Calculated properties

compound; symmetry; case; functional; remark; Ω_rel for q = +1 with EF at the valence-band maximum [Å^3]; charge-state +1 relaxation volume, Fermi level pinned to the conduction band edge [Å^3]
alpha-Al2O3; R-3c; Zr on Al's site next to Zr on Al's site, in its lowest form at each charge; DD-r2SCAN; not checked against measurements; 22.1; 30.2